Computed values

| Crystal | Space group | Functional | Remark | Result | measured |
|---|---|---|---|---|---|
| cubic ZnCdGa4O8 | F-43m, No. 216 | DFT-LDA | - | isotropic shear modulus μ (Hill approximation) 68.69 GPa; VRH-averaged elastic modulus E 184.2 GPa; Γ-point frequency of the computational cell's topmost phonon branch 769.6 cm⁻¹; Poisson's ratio (Hill) 0.341; polycrystalline longitudinal sound velocity 6.624 km s⁻¹; transverse wave speed cT in a polycrystalline solid 3.257 km s⁻¹ | - |
| trigonal Cd2AsCl | P3m1, No. 156 | MACE-MPA-0+D3(BJ) (machine-learned potential) | doubtful: it relaxed to a cell whose proportions differ from the given one's by over 8% | isotropic shear modulus μ (Hill approximation) 3.87 GPa; VRH-averaged elastic modulus E 11.15 GPa; C11 62.74 GPa; C12 56.16 GPa; C13 26.72 GPa; C33 23.22 GPa | - |
| TaNbC2 | P4/mmm | PET-MAD-S 1.6 (machine-learned potential) | - | isotropic shear modulus μ (Hill approximation) 134.9 GPa; VRH-averaged elastic modulus E 340.2 GPa; mixing energy relative to TaC and NbC in the Fm-3m structure -10.62 meV/atom | - |
| tetragonal CsKRb2I2Br2 | I-4m2, No. 119 | PET-OMat-S+D3(BJ) (machine-learned potential) | - | isotropic shear modulus μ (Hill approximation) 5.51 GPa; VRH-averaged elastic modulus E 14.35 GPa; Γ-point frequency of the computational cell's topmost phonon branch 124.3 cm⁻¹; mixing energy relative to CsRb3I2Br2 and CsK3I2Br2 in the I4/mmm structure 3.258 meV/atom; Poisson's ratio (Hill) 0.304; polycrystalline longitudinal sound velocity 2.405 km s⁻¹ | - |
| cubic Mn3Fe | Pm-3m, No. 221 | PET-OMat-S (machine-learned potential) | - | isotropic shear modulus μ (Hill approximation) 80.58 GPa; VRH-averaged elastic modulus E 210.1 GPa; alloy formation energy referenced to the Fm-3m phases of iron and manganese -53.64 meV/atom; Poisson's ratio (Hill) 0.303; polycrystalline longitudinal sound velocity 5.931 km s⁻¹; transverse wave speed cT in a polycrystalline solid 3.150 km s⁻¹ | - |
| Ca3AsBr3 | Pm-3m | r2SCAN meta-GGA | - | isotropic shear modulus μ (Hill approximation) 25.50 GPa; VRH-averaged elastic modulus E 62.54 GPa; C11 89.75 GPa; C12 12.25 GPa; C44 19.15 GPa; Poisson's ratio (Hill) 0.226 | - |
| GaAl3SbAs3 | Pm | PET-MAD-S 1.6 (machine-learned potential) | - | isotropic shear modulus μ (Hill approximation) 36.06 GPa; VRH-averaged elastic modulus E 90.91 GPa; Γ-point frequency of the computational cell's topmost phonon branch 366.8 cm⁻¹; mixing energy relative to GaAl3Sb4 and GaAl3As4 in the Pm structure 28.11 meV/atom; Poisson's ratio (Hill) 0.261; Vickers hardness predicted by an empirical model 5.446 GPa | - |
| monoclinic HfZrGe2O8 | P2, No. 3 | DFT (PBEsol) | - | isotropic shear modulus μ (Hill approximation) 53.21 GPa; VRH-averaged elastic modulus E 145.3 GPa; Γ-point frequency of the computational cell's topmost phonon branch 835.8 cm⁻¹; Poisson's ratio (Hill) 0.365; polycrystalline longitudinal sound velocity 6.385 km s⁻¹; transverse wave speed cT in a polycrystalline solid 2.941 km s⁻¹ | - |
| orthorhombic GaAl3PSb3 | Amm2, No. 38 | DFT (PBE) | - | isotropic shear modulus μ (Hill approximation) 32.35 GPa; VRH-averaged elastic modulus E 80.97 GPa | - |
| orthorhombic SnGeSi2O8 | Immm, No. 71 | MACE-MPA-0 (machine-learned potential) | - | isotropic shear modulus μ (Hill approximation) 138.5 GPa; VRH-averaged elastic modulus E 346.8 GPa; Γ-point frequency of the computational cell's topmost phonon branch 873.6 cm⁻¹; mixing energy relative to GeSiO4 and SnSiO4 in the Cmmm structure 24.78 meV/atom | - |
| trigonal PtNiAl3 | P3m1, No. 156 | MACE-MPA-0 (machine-learned potential) | - | isotropic shear modulus μ (Hill approximation) 75.25 GPa; VRH-averaged elastic modulus E 192.9 GPa; C11 226.9 GPa; C12 95.38 GPa; C13 97.33 GPa; C33 304.2 GPa | - |
| chalcopyrite MgSiAs2 | I-42d | DFT (PBEsol) | - | isotropic shear modulus μ (Hill approximation) 27.03 GPa; VRH-averaged elastic modulus E 70.88 GPa; C11 99.45 GPa; C12 45.90 GPa; C13 53.21 GPa; C33 68.08 GPa | - |
| trigonal CdSnPbCl6 | P312, No. 149 | DFT (PBEsol) | - | isotropic shear modulus μ (Hill approximation) 10.42 GPa; VRH-averaged elastic modulus E 28.65 GPa; Γ-point frequency of the computational cell's topmost phonon branch 249.7 cm⁻¹; mixing energy relative to CdSn2Cl6 and CdPb2Cl6 in the P-31m structure -0.209 meV/atom; Poisson's ratio (Hill) 0.375; polycrystalline longitudinal sound velocity 3.482 km s⁻¹ | - |
| Al | Fm-3m | MACE-MPA-0 (machine-learned potential) | - | isotropic shear modulus μ (Hill approximation) 27.56 GPa; VRH-averaged elastic modulus E 74.34 GPa; C11 115.0 GPa; C12 65.06 GPa; C44 29.42 GPa; Poisson's ratio (Hill) 0.348 | shear modulus = 25 GPa (approximate), Young's modulus = 69 GPa (wire), C11 = 106.43 GPa (fcc, single crystal, 300 K, adiabatic), C12 = 61 GPa (fcc, single crystal, 298 K), C44 = 28.3 GPa (fcc, single crystal), Poisson's ratio = 0.33 (cast) |
| trigonal Sn2SiGe3 | P3m1, No. 156 | PET-OMAD-S (machine-learned potential) | - | isotropic shear modulus μ (Hill approximation) 28.53 GPa; VRH-averaged elastic modulus E 73.19 GPa; C11 97.64 GPa; C12 36.95 GPa; C13 31.97 GPa; C33 108.4 GPa | - |
| orthorhombic ZrTiSi2 | Pmc21, No. 26 | SevenNet-l3i5 (machine-learned potential) | - | isotropic shear modulus μ (Hill approximation) 75.99 GPa; VRH-averaged elastic modulus E 193.7 GPa | - |